With DFT-PBEsol, we obtain for HfPd2P2 in P-3m1, No. 164 a ρλ figure of merit for basal-plane transport of 9.150 10⁻¹⁶ Ω m², a c-axis resistivity scaling figure of merit (ρ0λ) of 8.134 10⁻¹⁶ Ω m², a Poisson's ratio νH in the Hill approximation of 0.349, a vL (polycrystal) of 5.057 km/s, a transverse elastic wave velocity in the polycrystal of 2.436 km/s and a θD from elastic constants of 323.7 K.
With DFT-r2SCAN, we obtain for RuRh2Ag in P4/mmm a ρλ figure of merit for basal-plane transport of 5.370 10⁻¹⁶ Ω m² and a c-axis resistivity scaling figure of merit (ρ0λ) of 9.448 10⁻¹⁶ Ω m².